First-principles data

Crystal  Space group  System  Theory  Remark  Result
wurtzite zinc(II) selenide  P6₃mc  free holes  r²SCAN+SOC  -  Seebeck coefficient at 600 K (doping 1e+18 per cm³) 596 μV/K; Seebeck coefficient at 600 K (doping 1e+19 per cm³) 400 μV/K; Seebeck coefficient at 600 K (doping 1e+20 per cm³) 215 μV/K; Seebeck coefficient at 600 K (doping 1e+21 per cm³) 83 μV/K
monoclinic Ag₂In₂TeS₃  C2  -  r2SCAN  -  powder d 33.1 pm/V; largest d with pump and harmonic polarised alike 59.4 pm/V; Miller ratio 0.125 pm/V
hexagonal NH₄In(HPO₃)₂  P6₃mc  free holes  r²SCAN+SOC  -  Seebeck coefficient at 900 K (doping 1e+18 per cm³) 734 μV/K; Seebeck coefficient at 900 K (doping 1e+19 per cm³) 536 μV/K; Seebeck coefficient at 900 K (doping 1e+20 per cm³) 337 μV/K; Seebeck coefficient at 900 K (doping 1e+21 per cm³) 140 μV/K
Ti3SnC2 MAX phase  P63/mmc  -  PBEsol+SOC  -  plasma energy (a) 4.1 eV; plasma energy (c) 3.5 eV
orthorhombic CaAu₂  Imma  -  PBEsol+SOC  -  resistivity rise at 300 K 0.34 % per K; resistivity at 77 K 2.6 μΩ cm; resistivity of 8nm wire along best of three axes at 300 K 20 μΩ cm; current weighted mean free path at 300 K 14 nm; Drude lifetime at 300 K 16 fs; electronic thermal conductivity by Wiedemann Franz at 300 K 62 W/(m K)
monoclinic AlWO₄  P2₁/c  -  r²SCAN+U  -  rms displacement along one axis at 298 K (Al) 0.060 Å; rms displacement along one axis at 298 K (W) 0.050 Å; rms displacement along one axis at 298 K (O) 0.066 Å
tetragonal ZnCrIrO₆  P4₂nm  -  r2SCAN  -  mean on site force constant (Zn) 150 N/m; mean on site force constant (Cr) 274 N/m; mean on site force constant (Ir) 706 N/m; mean on site force constant (O) 216 N/m
monoclinic BaPd₂S₄  P2₁/m  at 300 K  r2SCAN  -  cubic forces at classical thermal displacements percent of harmonic 18; four phonon percent of heat carrying phonons scattering 8; tunnelling percent of conductivity 5
orthorhombic antiperovskite Ba₃SiO  -  electron transport  r²SCAN+SOC  The undoped crystal's own electrons and holes change the coefficient by 10 μV/K or more up to 10¹⁹ per cm³ at 600 K and up to 10¹⁹ at 900 K, and the second set's often at heavier doping and lower temperature too. Those values hang on the gap, and on giving electrons and holes the same relaxation time. r2SCAN usually makes a gap too narrow. HSE06 gives these bands a gap of 0.60 eV  Seebeck coefficient at 900 K (doping 1e+18 per cm³) -34 μV/K; Seebeck coefficient at 900 K (doping 1e+19 per cm³) -153 μV/K; Seebeck coefficient at 900 K (doping 1e+20 per cm³) -228 μV/K; Seebeck coefficient at 900 K (doping 1e+21 per cm³) -102 μV/K
trigonal HgSnSe  P3m1  electron transport  r²SCAN+SOC  The undoped crystal's own electrons and holes change the coefficient by 10 μV/K or more up to 10²⁰ per cm³ at 300 K, up to 10²¹ at 600 K and up to 10²¹ at 900 K, and the second set's often at heavier doping and lower temperature too. Those values hang on the overlap, and on giving electrons and holes the same relaxation time. r2SCAN can close a real gap. HSE06 gives these bands no gap  Seebeck coefficient at 900 K (doping 1e+18 per cm³) -33 μV/K; Seebeck coefficient at 900 K (doping 1e+19 per cm³) -34 μV/K; Seebeck coefficient at 900 K (doping 1e+20 per cm³) -42 μV/K; Seebeck coefficient at 900 K (doping 1e+21 per cm³) -75 μV/K
orthorhombic CaMgB₁₄  Imma  at 300 K  r2SCAN  -  lattice thermal conductivity 26 W/(m K); isotopically pure lattice thermal conductivity 30 W/(m K); lattice thermal conductivity in 100 nm grains 13 W/(m K); lattice thermal diffusivity 10 mm²/s; isochoric heat capacity 2.53 MJ/(m³ K); heat capacity weighted anharmonic linewidth percent of frequency 0.32
Ni(O2)F  C2221  at 300 K  r²SCAN+U  -  median speed (heat carriers along the best direction) 3.0 km/s; median lifetime (heat carriers along the best direction) 0.95 ps
orthorhombic HgGeSe  Pmn2₁  -  r2SCAN  -  powder d 28.8 pm/V; largest d with pump and harmonic polarised alike 62.2 pm/V; Miller ratio 0.014 pm/V
BiCuSF2  Cmcm  holes  r²SCAN+SOC  -  Seebeck coefficient at 300 K (doping 1e+18 per cm³) 575 μV/K; Seebeck coefficient at 300 K (doping 1e+19 per cm³) 381 μV/K; Seebeck coefficient at 300 K (doping 1e+20 per cm³) 216 μV/K; Seebeck coefficient at 300 K (doping 1e+21 per cm³) 101 μV/K
perovskite lutetium chromite  -  -  r²SCAN+U  -  rms displacement along one axis at 298 K (Lu) 0.062 Å; rms displacement along one axis at 298 K (Cr) 0.052 Å; rms displacement along one axis at 298 K (O) 0.070 Å
Cu3PSe4  I-42m  -  r2SCAN  may be too low, without LO-TO splitting  highest phonon frequency 364 cm-1